First-principles data

r²SCAN+D4 run on CI4 [I-42m] finished: ΔH_f = 0.55 eV atom⁻¹
DFT-PBE run on ZnBeS2 [I-42d] finished: mass density = 3.19 g cm⁻³, ΔE vs. competing phases = 82 meV atom⁻¹, cohesion energy = 3.60 eV atom⁻¹
PBE0 run on strontium fluorosilicate [Fm-3m] finished: volume = 17.3 Å³/atom
DFT (r2SCAN) run on K2BaVAs2 [C2/m] finished: volume = 32.3 Å³/atom